DFT results

Formula  Symmetry  System  Method  Remark  Effective mass of electrons [m_0]
GeSi5  P3m1, no. 156  +2% biaxial strain in the (0001) plane, other dimensions held  GFN1-xTB (tight binding)  -  0.33
calcite CaCO3  R-3c  +2.25% shear strain between [1-100] and [0001]  DFT-PBEsol  doubtful  1.73
SnSi2  Imm2  +1.12% shear strain between [010] and [001]  rev-vdW-DF2  doubtful: the k-points may have missed a band edge, or a crossing of bands  0.22
B5N2Sb2As  C2  -  DFT-PBEsol  -  0.27
BeZn3S4  P3m1  +2% biaxial strain in the (11-20) plane  DFT-PBEsol  -  0.20
α-Br3CsSn  -  -1% uniaxial strain along [110]  WC  -  0.12
Cd4HgTe5  Imm2  -  DFT-PBE  doubtful: the gap is so narrow that the bands may be inverted  0.03
KLiTa2O6  Pmm2  +1.6% uniaxial strain along [010]  DFT-PBE  -  0.49